DFT results

Mo(110)-(2×1)-O (θ = 1/2, 3-fold hollow sites), surface Mo atom (bonded to O and 10 Mo, and to O of the adsorbate; 1.1 Å below the adsorbate-free surface's top heavy atom) beside intact adsorbed Mo(CO)6, coverage = 0.89/nm2
functional: r2SCAN on r2SCAN+rVV10 geometries
remark: at best metastable, as a reacted form is lower
Bader charge on Mo in the ground state: 0.47 e
net Bader charge of the core-ionized molybdenum atom, core-hole charge included: 0.03 e

excess Mo atom in non-crystalline ZrB2, inserted into the largest voids, then relaxed, average over sites
functional: DFT (r2SCAN)
remark: a learned potential made the glass
Bader charge of Mo at the saddle point of the lowest-barrier hop: 0.24 e
Mo Bader volume in the transition state for the lowest-barrier migration hop: 17.2 Å^3
Mo magmom at the transition state of the easiest hop: 0.0 μ_B
NN distance of Mo (saddle point, lowest-barrier hop): 2.15 Å

excess Mo atom in non-crystalline Nb2O5, in the +5 charge state, mean over the most stable site of each cell
functional: DFT (r2SCAN)
remark: a learned potential made the glass
Mo Bader charge: 2.58 e
total spin magnetic moment: 1 μ_B

hydroxylated α-cristobalite SiO2(101) (single silanols, 4.9 OH/nm²), Mo atom (in ClMoO2; bonded to 2 O and Cl, and to O of the surface) of the adsorbed product of the step O-SiMe3* + MoO2Cl2 → O-MoO2Cl* + SiMe3Cl (earlier: SiMe3(NMe2) binds at O-H and loses NMe2 as HNMe2), coverage = 0.61/nm2
functional: r2SCAN on r2SCAN+rVV10 geometries
remark: the product may have lower forms; less sure, as electrons probably drifted into a level that the hole pulls down
net Bader charge of the core-ionized molybdenum atom, core-hole charge included: 2.34 e
extra electrons in the adsorbate's Bader volumes with the core hole relative to the ground state (overestimate of charge transfer): 0.38

one extra Mo atom in phosphosilicate glass whose P:Si atomic ratio is 1:8, charge state +1, averaged over cells
functional: DFT (r2SCAN)
remark: the glass is a bond-switching model; an electronic state is unsure
Bader charge of Mo at the migration saddle point: 1.26 e
total magnetic moment at the transition state of migration: 3.7 μ_B
Mo nearest-neighbor distance at the top of the migration barrier: 1.95 Å
strain energy of the amorphous host at the migration saddle point: 4.66 eV

Ir in Fm-3m, molybdenum on the iridium sublattice at the γ_us configuration for (111) slip by 1/6[11-2]
functional: DFT (r2SCAN)
molybdenum Bader net charge at the nearest site to the fault plane: 1.21 e
nearest-neighbour distance of Mo at the site closest to the fault plane: 2.667 Å
Bader charge of Mo far from the fault: 1.22 e
Mo nearest-neighbour distance far from the fault plane: 2.701 Å
relaxation volume far from the fault: 0.9 Å^3

amorphous Al2O3 film with Mo(110) top and bottom electrodes and 6.2 × 10¹⁴ cm⁻² of extra oxygen, Mo atom (bonded to 1 H at 1.89 Å, 1 O at 2.14 Å and 6 Mo at 2.61 to 3.21 Å; bonded to the added H; in the electrode's outer plane) at interstitial H (1.1 Å outside the electrode's outer plane) in a stack
functional: DFT (r2SCAN)
remark: one small model of the interface; the stack has a lower, rebuilt form
Bader charge on Mo in the ground state: 0.39 e

one Mo atom on free-standing graphene with a single C vacancy whose 3 rim atoms are replaced by N, where it lands
functional: r2SCAN+rVV10
Mo Bader charge: 1.32 e
Mo magnetic moment (Hirshfeld): 1.86 μ_B
total spin magnetic moment: 1 μ_B
shortest molybdenum–nitrogen distance: 1.93 Å

one molybdenum atom on free-standing monolayer 1H-WS2 with oxygen in place of one sulfur of the upper face, adsorption site on approach from below
functional: r2SCAN+rVV10
Mo Bader charge: 0.48 e
Mo magnetic moment (Hirshfeld): 4.82 μ_B
total spin magnetic moment: 6 μ_B
shortest molybdenum–sulfur distance: 2.64 Å

bare bixbyite In2O3(111), Mo atom (in ClMoO2; bonded to 2 O and Cl, and to O of the surface) of reacted MoO2Cl2 (split into ClMoO2 (on In and O) and Cl (on In)), coverage 0.56 per nm²
functional: r2SCAN on r2SCAN+rVV10 geometries
remark: other products may be lower; less sure, as electrons probably drifted into a level that the hole pulls down
net Bader charge of the core-ionized molybdenum atom, core-hole charge included: 2.26 e
extra electrons in the adsorbate's Bader volumes with the core hole relative to the ground state (overestimate of charge transfer): 0.60

single Mo atom on free-standing ML 1T-TiS2 with a top-bottom S vacancy pair at the shortest possible separation, in its adsorbed configuration
functional: r2SCAN+rVV10
Mo Bader charge: 0.64 e
Mo magnetic moment (Hirshfeld): 1.20 μ_B
total spin magnetic moment: 2 μ_B
shortest molybdenum–sulfur distance: 2.34 Å
shortest molybdenum–titanium distance: 2.55 Å

excess Mo atom in non-crystalline TaC, inserted into the largest voids, then relaxed, average over sites
functional: DFT (r2SCAN)
remark: a learned potential made the glass
Bader charge of Mo at the saddle point of the lowest-barrier hop: 0.77 e
Mo Bader volume in the transition state for the lowest-barrier migration hop: 14.9 Å^3
Mo magmom at the transition state of the easiest hop: 0.0 μ_B
NN distance of Mo (saddle point, lowest-barrier hop): 2.06 Å

excess Mo atom in non-crystalline SiO2, charge state +1, averaged over cells
functional: DFT (r2SCAN)
remark: a learned potential made the glass
Bader charge of Mo at the migration saddle point: 0.95 e
total magnetic moment at the transition state of migration: 4 μ_B
Mo nearest-neighbor distance at the top of the migration barrier: 2.29 Å
strain energy of the amorphous host at the migration saddle point: 1.34 eV

uncovered (0001) face of ruthenium, Mo atom (bonded to 4 N, and to 3 Ru of the surface) of intact adsorbed Mo(NMe2)4, coverage = 0.99/nm2
functional: r2SCAN on r2SCAN+rVV10 geometries
Bader charge on Mo in the ground state: 1.62 e
net Bader charge of the core-ionized molybdenum atom, core-hole charge included: 1.16 e
extra electrons in the adsorbate's Bader volumes with the core hole relative to the ground state (overestimate of charge transfer): 1.22

uncovered (111) face of copper, Mo atom (in ClMoO2; bonded to 2 O and Cl, and to Cu of the surface) of the adsorbed product of the step MoO2Cl2 → MoO2Cl* + Cl*, coverage = 1.14/nm2
functional: r2SCAN on r2SCAN+rVV10 geometries
remark: the product may have lower forms
Bader charge on Mo in the ground state: 1.91 e
net Bader charge of the core-ionized molybdenum atom, core-hole charge included: 1.46 e
extra electrons in the adsorbate's Bader volumes with the core hole relative to the ground state (overestimate of charge transfer): 1.19

OH-terminated GaN(0001) with H2O replacing OH on one in four of the top Ga atoms, Mo atom (in ClMoO2; bonded to 2 O and Cl, and to 3 O of the surface) of the adsorbed product of the step O-H* + MoO2Cl2 → O-MoO2Cl* + HCl, coverage = 0.95/nm2
functional: r2SCAN on r2SCAN+rVV10 geometries
remark: the slab has an unscreened polarization field; the surface is metastable, as it has a lower form; the product may have lower forms; less sure, as electrons probably drifted into a level that the hole pulls down
net Bader charge of the core-ionized molybdenum atom, core-hole charge included: 2.38 e
extra electrons in the adsorbate's Bader volumes with the core hole relative to the ground state (overestimate of charge transfer): 0.49

2H-MoS2 in P6_3/mmc, nitrogen-oxygen pair (N_S–O_S), 2H polytype, at the measured lattice, charge -1, atom: Mo with 1 N at 2.02 Å, 1 O at 2.08 Å and 4 S at 2.41 to 2.42 Å, 2.0 Å from the defect
functional: DFT (r2SCAN)
ground-state Bader charge of Mo: 1.50 e
Mo Bader charge variation ΔQ with respect to the perfect lattice: 0.24 e

Mo at an W site in a-W50Si20N30, average over sites
functional: DFT (r2SCAN)
remark: a learned potential made the glass
Mo Bader charge: 0.89 e
Bader atomic volume of Mo: 13.8 Å^3
magnetic moment of Mo: 0.0 μ_B
NN distance around Mo: 2.04 Å

one Mo adatom on freestanding perfect h-BN monolayer with the in-plane lattice expanded by 6% biaxially, in its adsorbed configuration
functional: r2SCAN+rVV10
Mo Bader charge: 0.11 e
Mo magnetic moment (Hirshfeld): 5.59 μ_B
total spin magnetic moment: 6 μ_B
shortest molybdenum–boron distance: 2.75 Å

Mo_i in a-C:H with 36 at.% H, in the 0 charge state, mean over the most stable site of each cell
functional: DFT (r2SCAN)
remark: the glass is a bond-switching model; an electronic state is unsure
Mo Bader charge: 1.36 e
total spin magnetic moment: 0 μ_B

Mo at an Ru site in a-Ru50Zr50, average over sites
functional: DFT (r2SCAN)
remark: a learned potential made the glass
Mo Bader charge: -0.56 e
Bader atomic volume of Mo: 20.5 Å^3
magnetic moment of Mo: 0.0 μ_B
NN distance around Mo: 2.49 Å

Mo at an Ta site in a-Ni50Ta50, average over sites
functional: DFT (r2SCAN)
remark: a learned potential made the glass
Mo Bader charge: -0.15 e
Bader atomic volume of Mo: 16.4 Å^3
magnetic moment of Mo: 0.0 μ_B
NN distance around Mo: 2.49 Å

bare Rh(111), Mo atom (in F5Mo; bonded to 5 F, and to Rh of the surface) of the adsorbed product of the step MoF6 → MoF5* + F*, coverage 1.01 per nm²
functional: r2SCAN on r2SCAN+rVV10 geometries
remark: the product may have lower forms
Bader charge on Mo in the ground state: 2.34 e
net Bader charge of the core-ionized molybdenum atom, core-hole charge included: 1.91 e
extra electrons in the adsorbate's Bader volumes with the core hole relative to the ground state (overestimate of charge transfer): 1.24

WN in Pm-3m, molybdenum interstitial migration
functional: DFT (r2SCAN)
QTAIM (Bader) net atomic charge of Mo at the saddle point: 1.10 e
m_Mo at the TS: 0.01 μ_B
transition-state relaxation volume: 12.4 Å^3
nearest molybdenum-nitrogen distance at the transition state: 2.12 Å
nearest molybdenum-tungsten distance at the transition state: 2.69 Å